According to r2SCAN on HSE06 geometries, the carbon–scandium complex (C(N)–Sc(Al)) in wurtzite aluminum nitride (P63mc) (charge 0, spin 1/2, about C3v symmetry, nucleus: Sc with 3 N at 2.04 to 2.05 Å and 1 C at 2.12 Å, part of the defect, 2.12 Å from the atom with the most spin) (remark: transition-metal guests' couplings missed their lab check) has an a_iso(⁴⁵Sc) of 322 MHz and an anisotropic hyperfine constant b of ⁴⁵Sc (A∥ = a + 2b) of 32.1 MHz.